{"compound": "(1 0 1) VWSn surface", "space_group": "I4/mmm", "system": "6.2 Å thick film", "method": "HISS", "remark": "doubtful: it includes the strain energy of another functional's geometry", "surface energy [J/m2]": 2.2}
{"compound": "(0 0 1) lacunar spinel V4GeSe8 surface", "system": "5.0 Å thick film", "method": "BLYP", "remark": "doubtful: it includes the strain energy of another functional's geometry", "surface energy [J/m2]": -0.1}
{"compound": "(1 1 0) ordered Ta1.5Nb0.5Mn surface", "space_group": "P4/mmm", "system": "8.7 Å thick film", "method": "HSE06", "remark": "doubtful: it includes the strain energy of another functional's geometry", "surface energy [J/m2]": 3.1}
{"compound": "(1 0 0) Mn3Co4Ga surface", "space_group": "I4/mmm", "system": "7.9 Å thick film", "method": "HSEsol", "remark": "doubtful: it includes the strain energy of another functional's geometry", "surface energy [J/m2]": 1.6}
{"compound": "(1 1 0) RhCo2Ni surface", "space_group": "P4mm", "system": "3.6 Å thick film", "method": "HSE06", "remark": "doubtful: it includes the strain energy of another functional's geometry", "surface energy [J/m2]": 1.6}
{"compound": "(11-20) KBiSe2 surface", "space_group": "R3m", "system": "8.4 Å thick film", "method": "PBEsol+D3(BJ)", "remark": "doubtful: it includes the strain energy of another functional's geometry", "surface energy [J/m2]": 0.7}
{"compound": "(1 0 0) YZnGa3 surface", "space_group": "I4mm", "system": "8.3 Å thick film", "method": "r2SCAN", "surface energy [J/m2]": 0.8}
{"compound": "(0 1 0) Mn2TiSe4 surface", "space_group": "Cm", "system": "8.7 Å thick film", "method": "PET-OMat-S (machine-learned potential)", "surface energy [J/m2]": 0.4}
{"compound": "Ti2TaNbC4", "space_group": "P4mm", "system": "(110) surface, 6.6 Å film", "method": "r2SCAN+SOC", "remark": "doubtful: it includes the strain energy of another functional's geometry", "surface energy [J/m2]": 1.7}
{"compound": "MgCu2In", "space_group": "Fm-3m", "system": "(110) surface, 11.1 Å film", "method": "PBEsol", "surface energy [J/m2]": 1.0}
{"compound": "(0 1 0) Rb2H2Te surface", "space_group": "C2/c", "system": "11.8 Å thick film", "method": "r2SCAN", "surface energy [J/m2]": 0.2}
{"compound": "(0 1 0) BaCu2Al surface", "space_group": "Pmmn", "system": "13.9 Å thick film", "method": "HSE06", "remark": "doubtful: it includes the strain energy of another functional's geometry", "surface energy [J/m2]": 0.8}
{"compound": "(1 1 0) ScZr4Ru5 surface", "space_group": "P4/mmm", "system": "6.8 Å thick film", "method": "PET-MAD-S 1.6 (machine-learned potential)", "surface energy [J/m2]": 2.5}
{"compound": "(11-20) Hf2ZrC2N surface", "space_group": "P3m1", "system": "4.9 Å thick film", "method": "r2SCAN+SOC", "remark": "doubtful: it includes the strain energy of another functional's geometry", "surface energy [J/m2]": 3.7}
{"compound": "(1 0 0) FrAuI2Cl surface", "space_group": "I4/mmm", "system": "8.1 Å thick film", "method": "r2SCAN", "surface energy [J/m2]": 0.1}
{"compound": "(11-20) Y2Cu2GeSn surface", "space_group": "P3m1", "system": "6.5 Å thick film", "method": "r2SCAN", "surface energy [J/m2]": 1.5}
{"compound": "(1 0 0) Be2SnGeP4 surface", "space_group": "I-4", "system": "7.9 Å thick film", "method": "HSE06", "remark": "doubtful: it includes the strain energy of another functional's geometry", "surface energy [J/m2]": 1.2}
{"compound": "(1 0 0) Li2TlAsS4 surface", "space_group": "I-42m", "system": "9.9 Å thick film", "method": "r2SCAN+SOC", "remark": "doubtful: it includes the strain energy of another functional's geometry", "surface energy [J/m2]": 0.3}
{"compound": "(0 1 0) YbPtGe surface", "space_group": "Pnma", "system": "8.7 Å thick film", "method": "MACE-MPA-0 (machine-learned potential)", "surface energy [J/m2]": 1.0}
{"compound": "La2InGa", "space_group": "Fm-3m", "system": "(110) surface, 8.1 Å film", "method": "HSE06", "remark": "doubtful: it includes the strain energy of another functional's geometry", "surface energy [J/m2]": 0.9}
{"compound": "(1 0 0) ramsdellite TiO2 surface", "system": "18.8 Å thick film", "method": "MS2", "remark": "doubtful: it includes the strain energy of another functional's geometry", "surface energy [J/m2]": 0.8, "experimental value": "TiO2 (rutile, P42/mnm): mean surface energy 2.2 J/m² (calorimetry)"}
{"compound": "ZnSe", "space_group": "R3m", "system": "(11-20) surface, 9.9 Å film", "method": "HSEsol", "remark": "doubtful: it includes the strain energy of another functional's geometry", "surface energy [J/m2]": 0.4, "experimental value": "ZnSe (F-43m): surface energy 0.6 J/m² ((110) face, fracture energy, fracture experiments)"}
{"compound": "(1 0 0) Mg2IrSi2 surface", "space_group": "P4/mbm", "system": "12.4 Å thick film", "method": "PBEsol", "surface energy [J/m2]": 1.7}
{"compound": "(1 1 0) ZrGe surface", "space_group": "Pnma", "system": "5.1 Å thick film", "method": "HSE06", "remark": "doubtful: it includes the strain energy of another functional's geometry", "surface energy [J/m2]": 1.5}
{"compound": "Ni2AuInSb", "space_group": "P3m1", "system": "(11-20) surface, 6.3 Å film", "method": "PBEsol", "surface energy [J/m2]": 1.1}
{"compound": "(0 1 0) ZrMoSi surface", "space_group": "Pnma", "system": "7.0 Å thick film", "method": "r2SCAN+SOC", "surface energy [J/m2]": 2.6}
{"compound": "FePd6Zn5", "space_group": "C2/m", "system": "(100) surface, 19.6 Å film", "method": "r2SCAN+rVV10", "surface energy [J/m2]": 1.6}
{"compound": "(0 0 1) LaSeO3F surface", "space_group": "P21/m", "system": "6.7 Å thick film", "method": "r2SCAN", "surface energy [J/m2]": 0.5}
{"compound": "(0 1 0) Mg8Au3Bi2 surface", "space_group": "Cmmm", "system": "21.9 Å thick film", "method": "SevenNet-l3i5 (machine-learned potential)", "surface energy [J/m2]": 0.3}
{"compound": "(0 1 0) MgPb3S3Se surface", "space_group": "Cm", "system": "4.1 Å thick film", "method": "MACE-MPA-0 (machine-learned potential)", "surface energy [J/m2]": 0.2}
{"compound": "(1 1 0) Ti2WCu surface", "space_group": "P4/mmm", "system": "6.7 Å thick film", "method": "EAM (force field)", "surface energy [J/m2]": 1.8}
{"compound": "SrCu3Ge2", "space_group": "C2/m", "system": "(100) surface, 7.1 Å film", "method": "PBEsol", "surface energy [J/m2]": 1.1}